Computed values

AuIn8Bi2 in C2/m, (100) slab, 8.5 Å film by r²SCAN -> work function 3.69 eV
LaRhNiP2 in P4/nmm, (100) slab, 8.1 Å film by PBEsol -> work function 4.02 eV
MgZrZn2, film, in (110) orientation,, about 9 Å thick by r²SCAN -> work function 3.85 eV
UCoP2 in P4/nmm, (100) slab, 5.5 Å film by r²SCAN (remark: doubtful: the cell isn't fully relaxed) -> work function 3.85 eV
Nb2CSi in P63/mmc, (11-20) surface, 8.0 Å film by HSE06 -> work function 3.94 eV
Nb5Pd2 in I4/mmm, (100) slab, 6.6 Å film by PBEsol -> work function 3.92 eV
TiCoAl2 in R-3m, (11-20) surface, 4.1 Å film by PBEsol -> work function 3.96 eV
Nb2Co3Sn in P6_3/mmc, (10-10) slab, 8.6 Å film by HSE06 -> work function 4.19 eV
MgNi2P2 in I4/mmm, (100) slab, 11.5 Å film by OFR2 -> work function 4.39 eV
Hf2CoGe2 in P4/mbm, (100) slab, 9.3 Å film by PBEsol -> work function 3.88 eV
SrNiIn4 in Cmcm, (110) slab, 12.9 Å film by HSE06 -> work function 3.47 eV
TiNb2Mo3 in Amm2, (010) slab, 11.4 Å film by r2SCAN+SOC -> work function 4.58 eV
HfNbPd, film, in (100) orientation,, about 8 Å thick (on the ordered crystal's own axes), with Ni for the outermost Pd by HSE06 -> work function 3.47 eV
Mg3RhAl3Si2 in P-62m, (10-10) slab, 5.8 Å film by HSE06 (remark: doubtful) -> work function 4.39 eV
TiTa8 in I4/mmm, (100) slab, 9.8 Å film by r²SCAN -> work function 3.77 eV
PtAu4Ag in Cmc2_1, (010) slab, 22.1 Å film by r²SCAN (remark: doubtful: the cells may differ in a second way, such as a distortion that only some of them made, so their differences needn't come from the stated change) -> work function 4.92 eV